Calculated properties

r2SCAN predicts that Cu₄In₂SnBi in #25 has a bulk modulus of 85 GPa.
r²SCAN+D3(BJ) gives the point defect Sn_Ga (site 1 of 4) in In₄Ga₄SSe₇ in #8 (1 out of 8) (remark: doubtful) a net spin moment of the cell of 0.222 μB and a largest spin moment on one atom of 0.031 μB.
r2SCAN predicts that the point defect v_O× (6-fold site) in Mg₆NiO₈ in #225 (60 atoms per supercell) has a net spin moment of the cell of 2 μB and a largest spin moment on one atom of 0.517 μB.
HSE06 predicts that the (11-20) surface of LiBaP in P63/mmc (6.7 Å film) has an electron affinity of 2.46 eV.
PET-OMat-S (machine-learned potential) predicts that Hf₂Zr₇ in #189 has a volume of 23.1 Å³ per atom.
PBEsol+D3(BJ) predicts that the (112̄0) Mg₂PbS₃ surface in #164 (film 9.5 angstroms in thickness) has an electron affinity of 3.75 eV.
MACE-MPA-0 (machine-learned potential) gives Ir2NiRu5Cu4 in Cm a shear modulus (Hill average) of 108.0 GPa, a Young's modulus (Hill average) of 280.1 GPa, a highest zone-centre vibration of the computed cell of 217.0 cm⁻¹, an energy of mixing from IrNi3Cu2 and IrRu3Cu2 in the P-3m1 structure of 13.96 meV/atom, a Poisson's ratio (Hill average) of 0.297 and a longitudinal speed of sound in a polycrystal of 5.470 km/s.
HSE06 predicts that the point defect Zn_Cd× (site 1 of 3) in Cd₃Zn₃STe₅ in #1 (24 atoms per supercell) has a computed widest gap near the Fermi level of 1.497 eV and a computed gap between filled and empty levels of 1.497 eV.